First-principles data

We ran TM on HfMoCu (P4/nmm, #129) (remark: doubtful: the cell isn't fully relaxed) and found that its energy of formation is -0.1 eV/atom.
We ran HSE06 on Zr4Ta4AgAu3 (I4mm) and found that its energy of formation is -0.3 eV/atom.
We ran PET-OMat-S (machine-learned potential) on ScZr3N4 (Cmmm) and found that its energy of formation is -1.9 eV/atom.
When CdZrSeO6 (P312, #149) is calculated with LDA, the energy of formation is -1.8 eV/atom.
When Sc2ZrPdCu2Al3 (Amm2) is calculated with r2SCAN+SOC (remark: doubtful: it relaxed to a cell whose proportions differ from the given one's by over 8%), the energy of formation is -0.6 eV/atom.
When LiYOSe (R3m, #160) is calculated with r2SCAN+D3(BJ), the energy of formation is -2.5 eV/atom.
When ZrRu2Zn (P4/mmm, #123) is calculated with SevenNet-0 (machine-learned potential), the energy of formation is -0.3 eV/atom.
When Heusler ZrNi2Ga is calculated with MS-PBEl, the energy of formation is -0.6 eV/atom.
We ran PBEsol on Cs2AsNO6 (Pmm2) and found that its energy of formation is -1.2 eV/atom.
When NaPS2 (Cc) is calculated with r²SCAN, the energy of formation is -0.7 eV/atom.
When In2Ga4AlAsSb6 (Cm, #8) is calculated with r²SCAN, the energy of formation is -0.3 eV/atom.
We ran RPA@r2SCAN on LiHfRhSi (F-43m) and found that its energy of formation is -0.8 eV/atom.
When TaTi3C2Si2 (Pmm2) is calculated with optB86b-vdW (remark: doubtful: it includes the strain energy of another functional's geometry), the energy of formation is -0.3 eV/atom.
When Sr2ZnAgP2 (P-6m2, #187) is calculated with PBEsol, the energy of formation is -0.7 eV/atom.
When InB4Sb5 (Imm2, #44) is calculated with HSE06 (remark: doubtful: it includes the strain energy of another functional's geometry), the energy of formation is 0.4 eV/atom.
When GeSeS (P2/m, #10) is calculated with r2SCAN+D3(BJ), the energy of formation is -0.3 eV/atom.